{"compound": "Mn (manganese)", "space_group": "R-3m, #166", "system": "pressure: 10 GPa", "method": "HSE", "remark": "without LO-TO splitting", "maximum zone-center phonon frequency (no LO-TO splitting) [1/cm]": 295}